Computed values

r2SCAN predicts that K4TcO5 (I4) has an electron effective mass of 9.80 electron masses.

r2SCAN predicts that tetragonal Ba3Si2 (P43212) has an electron effective mass of 2.10 electron masses.

r2SCAN+rVV10 gives monoclinic C6H8K2O8 (P21/c) an electron effective mass of 28.00 electron masses.

r2SCAN predicts that cubic Ca6HfO8 (Fm-3m) has an electron effective mass of 0.77 electron masses.